Calculated properties

1. Ga2Al2N2AsP in P2, +1.5% biaxial strain in the (001) plane: DFT (PBE) (remark: doubtful) DOS within ~0.2 eV of E_F 0.109 states/eV per atom
2. boron nitride, two-dimensional structure, uniaxially strained by +1.2% along a shortest lattice vector: DFT-LDA minimum optical phonon frequency ω_min at the Γ point (imaginary modes negative) 821.6 cm-1
3. Nb2CN in C2/m, +3% uniaxial strain along [100]: PET-MAD-S 1.6 (machine-learned potential) elastic strain energy 11.24 meV/atom, longitudinal stress in uniaxial tension (+) or compression (−) 10.37 GPa
4. ZnSiSe3 in R3c, No. 161: MACE-MPA-0 (machine-learned potential) mean atomic volume 21.3 Å³ per atom
5. Ta2AlLaS8 in C2, No. 5: mBJ (remark: doubtful) hole effective mass (harmonic mean over directions) 0.702 m_e
6. In4PN3 in P-43m, No. 215: optB86b-vdW mean atomic volume 18.0 Å³ per atom
7. pyrochlore Mn2In2O7, antiferromagnetic order between adjacent (001) planes: HSE06 hybrid DFT calculated E_g^dir 2.810 eV, largest local spin magnetic moment μ_spin 2.967 μ_B
8. InAlO3 in P63/mmc, on the lattice of InGaO3: DFT (PBEsol) static relative permittivity 11.8
9. SnGeSi6 in Amm2, No. 38, under uniaxial strain of +0.8% in the [010] direction: GFN1-xTB (tight binding) mean atomic volume 23.4 Å³ per atom
10. Zn4GeSiO8 in P3m1, No. 156: DFT (PBEsol) conduction-band effective mass 0.28 m_e
11. WAl5 in P6322, +0.8% uniaxial strain along [0001]: r2SCAN meta-GGA mean atomic volume 15.2 Å³ per atom
12. CePd2Si2 in I4/mmm, -2.4% biaxial strain in the (001) plane: PET-OMat-S (machine-learned potential) mean atomic volume 17.3 Å³ per atom